First-principles data

formula & space group & system & method & remark & surface formation energy [J m⁻²] \\
\hline
double perovskite TaInBa₂O₆(210) & - & - & DFT-r2SCAN & - & 1.4 \\
orthorhombic Ga₄MgSe₇(010) & No. 44 & - & DFT-r2SCAN & - & 0.5 \\
Mg2SnGeSb4 & I-4 & (110) surface & DFT-r2SCAN & may be polar & 0.6 \\
cubic V₂SiO₄(310) & No. 227 & - & r2SCAN+U & - & 2.0 \\
NaVN2 & I-42d & (101) surface & DFT-r2SCAN & - & 1.5 \\
tetragonal SnPt₂Sc₂Te(112) & No. 122 & - & DFT-r2SCAN & may be polar & 1.3 \\
chalcopyrite InLiTe₂(100) & - & - & r2SCAN+rVV10 & perhaps lowered by a distortion & 0.5 \\
trirutile MgBi₂O₆(110) & - & - & DFT-r2SCAN & may be polar & 1.1 \\